DFT results

compound	space group	theory	remark	result	expt.
Hf4C3As	P63/mmc	r2SCAN	-	nearest neighbours (Hf–C) 2.26 Å; nearest neighbours (Hf–As) 2.72 Å	-
Ga2Cu5Pt	Pbam	r2SCAN	-	resistivity times mean free path along worst axis 11.7 ×10⁻¹⁶ Ω m²	-
Sm2SiO4Te	Pbcm	r2SCAN	4f levels left out	energy above hull 0.0 meV/atom; density 6.98 g/cm³; formation energy with spin-orbit coupling -3.168 eV/atom	Sm2SiO4Te (monoclinic): density 6.5 g/cm³ (single crystal, 153 K, calculated from X-ray cell)
Au6AgZr	C2/m	r2SCAN	-	elastic constant (C44) 34.4 GPa; elastic constant (C55) 23.4 GPa; elastic constant (C66) 53.8 GPa; elastic constant (C15) -10.2 GPa; elastic constant (C25) 6.0 GPa; elastic constant (C35) 14.0 GPa	-